Within r²SCAN, a (101̄0) slab of Hg₃Au₂Sc₃ [P6̄2m] is found to have a specific surface energy of 1.1 J/m².
GaMoO4 [I41md] was studied in r²SCAN+U, where its net magnetization equals 0.0 μB per atom.
Within r²SCAN+U, scaled to measurement, Zn₂CdS₃ [Cmc2₁] (ion: Mn2+, site: Zn) is found to have an E_em(Mn²⁺) from r²SCAN+U of 2.223 eV.
BiSbSe₃ [Pnma] was studied in HSE06+D3, where its heat of formation equals -0.4 eV atom⁻¹.